Calculated properties

According to DFT-r2SCAN, La2Al2Se (R-3m) has a (ρλ)_c of 30.82 10⁻¹⁶ Ω m².
According to DFT-r2SCAN, trigonal Mg2Y3Sn (P-3m1) has a (ρλ)_c of 20.75 10⁻¹⁶ Ω m².
According to DFT-r2SCAN, YHfAs (P4/nmm) has a (ρλ)_c of 40.15 10⁻¹⁶ Ω m².
According to DFT-PBEsol, hexagonal LuAuSi (P63/mmc) has a (ρλ)_c of 11.35 10⁻¹⁶ Ω m², a VRH Poisson's ratio of 0.293, a longitudinal wave velocity of the polycrystalline aggregate of 3.992 km s⁻¹, a polycrystalline transverse sound velocity of 2.160 km s⁻¹ and a Debye temperature (elastic) of 268.5 K.
At the DFT-r2SCAN level, tetragonal Ta5Rh (P4/mmm) shows a (ρλ)_c of 18.21 10⁻¹⁶ Ω m².
At the DFT-r2SCAN level, tetragonal LaZn2Al2 (P4/mmm) shows a (ρλ)_c of 25.65 10⁻¹⁶ Ω m².
At the DFT-PBEsol level, AlB2 (P6/mmm) shows a (ρλ)_c of 6.699 10⁻¹⁶ Ω m².
According to DFT-r2SCAN, SrCu2SiAs (I4mm) (on the lattice of SrPd2SiAs) has a (ρλ)_c of 20.33 10⁻¹⁶ Ω m².
According to DFT-PBEsol, tetragonal BaLu2As2 (I4/mmm) (at the lattice parameters of BaSc2As2) has a (ρλ)_c of 13.19 10⁻¹⁶ Ω m².
According to DFT-r2SCAN, tetragonal Sc2ZrAg3 (P4/mmm) has a (ρλ)_c of 12.20 10⁻¹⁶ Ω m².
According to SOGGA11, tetragonal Ta2RhCo (P4/mmm) has a (ρλ)_c of 8.423 10⁻¹⁶ Ω m².
At the SOGGA level, hexagonal PtAuAg2 (P-6m2) shows a (ρλ)_c of 14.16 10⁻¹⁶ Ω m².
At the DFT-PBEsol level, hexagonal Nb2Si (P63/mmc) shows a (ρλ)_c of 11.71 10⁻¹⁶ Ω m².
According to DFT-r2SCAN, tetragonal Nb3Mo2Pd (P4/mmm) has a (ρλ)_c of 11.57 10⁻¹⁶ Ω m².
According to AM05, V (Im-3m) (+0.75% uniaxial strain along [111]) has a (ρλ)_c of 3.344 10⁻¹⁶ Ω m², a ΔE vs. the undeformed cell of 0.202 meV per atom and a longitudinal stress in uniaxial tension (+) or compression (−) of 0.741 GPa.
According to DFT-r2SCAN, PdInAgCu (P4mm) (on the lattice of PdAuAgCu) has a (ρλ)_c of 10.88 10⁻¹⁶ Ω m².
At the DFT-PBEsol level, LaMg2Zn2 (I4/mmm) (on the lattice of SrMg2Zn2) shows a (ρλ)_c of 14.70 10⁻¹⁶ Ω m².
According to DFT-r2SCAN, LaCoIrGe2 (I-4m2) has a (ρλ)_c of 10.11 10⁻¹⁶ Ω m².
According to DFT-r2SCAN, tetragonal LaPtGe3 (I4mm) has a (ρλ)_c of 42.24 10⁻¹⁶ Ω m².
According to BEEF-vdW, tetragonal Li4IrCu (I422) has a (ρλ)_c of 14.68 10⁻¹⁶ Ω m².
According to DFT-PBEsol, tetragonal CaCuAl (P4/nmm) (at the lattice parameters of CaPtAl) has a (ρλ)_c of 31.46 10⁻¹⁶ Ω m².
At the DFT-PBEsol level, trigonal YNi2P2 (P-3m1) (at the lattice parameters of ScNi2P2) shows a (ρλ)_c of 9.997 10⁻¹⁶ Ω m².
According to DFT-r2SCAN, tetragonal SrCaLa2Cu (P4/mmm) has a (ρλ)_c of 21.59 10⁻¹⁶ Ω m².
According to DFT-PBEsol, LaCuAl3 (I4mm) (on the lattice of LaAuAl3) has a (ρλ)_c of 25.05 10⁻¹⁶ Ω m².